DFT results

[r2SCAN meta-GGA] Cu₂HgIn₂S₅ (010) (Cm), 5.9 Å slab: ionization energy = 4.9 eV
[r2SCAN meta-GGA] AlHfNbO₆ (100) (P4₂nm), 9.3 Å slab: ionization energy = 7.9 eV
[r2SCAN+rVV10] NaNiO2 (P21/c), (010) surface, 4.5 Å film: ionization energy = 4.2 eV
[r2SCAN meta-GGA] MgZrO₃ (0001) (R-3), 9.4 Å slab: ionization energy = 5.9 eV
[r2SCAN+rVV10] Hf₂Pt₃S₇Se₃ (Cm), 2D slab, 2-layer (remark: doubtful): ionization energy = 5.7 eV
[HISS] InBiTe₂ (11-20) (R3m), 8.8 Å slab: ionization energy = 4.9 eV
[HISS] Cu₂CdSiS₄ (100) (I-42m), 10.8 Å slab: ionization energy = 7.1 eV
[HSE06 hybrid DFT] full-Heusler Sr₂AuBi (110), 8.3 Å slab: ionization energy = 3.2 eV
[TASK] YWN3 (Pmc21), (010) surface, 5.9 Å film: ionization energy = 5.3 eV
[r2SCAN meta-GGA] MnGa₂O₄ (110) (C2/m), 8.6 Å slab (remark: not the ground state): ionization energy = 4.5 eV
[HSE06 hybrid DFT] Ga₂STe₂ (100) (Imm2), 6.2 Å slab: ionization energy = 6.0 eV
[r2SCAN meta-GGA] ordered AlP₀.₅As₀.₅ (100) (Pmn2₁), 9.8 Å slab: ionization energy = 5.9 eV
[HSE06 hybrid DFT] SnS (001) (P4/nmm), 11.5 Å slab: ionization energy = 4.6 eV [experiment: SnS (Pnma): ionisation energy = 4.71 eV (single crystal, 300 K, XPS)]
[HISS] RuSeTe (001) (P2₁3), 9.2 Å slab: ionization energy = 5.6 eV
[r2SCAN meta-GGA] AgZn2GaS4 (I-42m), (100) surface, 11.0 Å film: ionization energy = 6.4 eV
[vdW-DF3-opt1] ZnHfN₂ (11-20) (R-3m), 9.9 Å slab: ionization energy = 4.5 eV
[SOGGA] AgInGeO₄ (100) (I-4), 13.5 Å slab: ionization energy = 7.0 eV
[HLE16] CaO2, (001) film, about 14 Å thick, with Sr for the outermost Ca: ionization energy = 4.4 eV
[HSE06 hybrid DFT] NaAlF₄ (110) (Cmcm), 3.5 Å slab: ionization energy = 9.9 eV
[r2SCAN+D3(BJ)-ATM] SrPO3F (P21/c), (001) surface, 10.3 Å film: ionization energy = 7.1 eV
[HSE06 hybrid DFT] LaH₂Cl, neutral hydrogen vacancy (V(H)) (6-fold site) in a sheet, 72-atom simulation cell: ionization energy = 5.0 eV
[GGA-PBEsol] ordered GaP₀.₈Sb₀.₂ (010) (Cm), 5.9 Å slab: ionization energy = 5.2 eV
[r2SCAN+rVV10] KGeTe₃ (001) (P-1), 6.5 Å slab: ionization energy = 3.9 eV
[GGA-PBEsol] CuIrS2 (R-3m), (11-20) surface, 7.1 Å film: ionization energy = 5.2 eV
[TM] BiGaTeO₆ (11-20) (P312), 7.8 Å slab: ionization energy = 7.0 eV
[HSE06+D3] Bi2Se2Te (R3m), sheet, 3 layers (remark: doubtful): ionization energy = 4.8 eV
[r2SCAN meta-GGA] Al₂B₄N₅P (R3), 2D slab, 2-layer (remark: doubtful): ionization energy = 5.5 eV
[PBEsol+SOC] HoH3O3 (P63/m), (0001) surface, 3.5 Å film: ionization energy = 3.8 eV
[r2SCAN meta-GGA] ZrS2I2, Cl substituting for I in a sheet, 1 in 12: ionization energy = 6.4 eV
[GGA-PBEsol] CdSnS₂ (11-20) (P6₃mc), 6.0 Å slab: ionization energy = 5.1 eV
[WC] LiSrBi (Pnma), (100) surface, 4.0 Å film: ionization energy = 2.8 eV
[r2SCAN meta-GGA] tetragonal TlS (100) (I4/mcm), 11.5 Å slab: ionization energy = 5.9 eV